PBEsol+DMFT run on CaRu2BGe2 [P4/mmm], Ca_Ru^×, periodic cell with 24 atoms finished: maximum dynamically screened moment of a d shell in the paramagnetic state = 0.065 μ_B, maximum short-time (τ = 0) d-shell moment = 1.446 μ_B
HSE06 run on Ta2NbRu2Cu(110) surface [P4mm], film thickness 4.3 Å finished: near-Fermi-level density of states (DOS, window half-width ≈ 0.2 eV) = 0.731 states/eV per atom
r2SCAN run on CrPd14Te [P4/mmm] finished: near-Fermi-level density of states (DOS, window half-width ≈ 0.4 eV) = 1.140 states/eV per atom, spin polarisation near the Fermi level = 21.13 %, largest on-site spin moment = 3.456 μ_B
HISS run on PdPtSi4 [Fdd2] finished: PtSi2–PdSi2 mixing energy (Pnnm endmembers as reference) = 3.021 meV per atom
BEEF-vdW run on PtSbSe(11-20) surface [P3m1], film thickness 15.5 Å (remark: doubtful: it includes the strain energy of another functional's geometry) finished: surface energy γ = 0.7 J/m^2
vdW-DF-cx run on Y2Sc2In3N7 [R3m] finished: calculated largest energy gap near the Fermi level = 1.083 eV, calculated occupied-unoccupied gap = 1.083 eV
r2SCAN run on TiGeO4 [Pmc21], Se_O (next to 2 Ge and 1 Ti), 1 out of 16 finished: substitution energy = 3.0 eV
HSE06 run on CaGeSeO6(11-20) surface [P312], film thickness 9.8 Å finished: calculated direct gap E_g,dir = 4.171 eV
LDA run on Rb2ZrBr6 [Fm-3m] (remark: doubtful: it includes the strain energy of another functional's geometry) finished: ΔH_f = -1.9 eV per atom
r2SCAN run on Ge9Si7 [Cm], neutral Ge vacancy (site 4 of 9), 48-atom cell finished: calculated occupied-unoccupied gap = 0.000 eV
TASK run on MnRu3 [Pmmn], (100) surface, 8.3 Å film (remark: doubtful) finished: calculated energy band gap = 0.0 eV
r2SCAN run on SrTa4O11 [P6322], Ir_Ta (site 2 of 2), 1 out of 8 finished: total spin moment m_s of the cell = 2 μ_B, largest on-site spin moment = 0.933 μ_B
HSE06 run on Ca2LaYGa4Si3Ge [Cm] finished: volume = 22 Å3/atom
LDA run on PdF3 [P321], (10-10) surface, 15.6 Å film finished: electron work function = 8.1 eV
PET-OMAD-S (machine-learned potential) run on W3MoGe2Si6 [Pm], V_Si^× (next to 1 Mo, 5 Si and 4 W), vs. pure elements, 24 atoms/cell finished: energy of formation = 2.4 eV
r2SCAN+D3(BJ) run on VPt3Te8 [P-3m1] finished: near-Fermi-level density of states (DOS, window half-width ≈ 0.4 eV) = 0.431 states/eV per atom, spin polarisation near the Fermi level = 42.51 %, largest on-site spin moment = 2.174 μ_B